We ran PBEsol on a neutral vacant In site (VIn) in InCr6Si [Pm-3, no. 200] (32-atom cell) and found that its mean density of states in a window of roughly ±0.4 eV centred on E_F is 0.807 states/eV per atom.

When Pd2Pt [P-1] is calculated with HSE06, the mean density of states in a window of roughly ±0.4 eV centred on E_F is 1.231 states/eV per atom.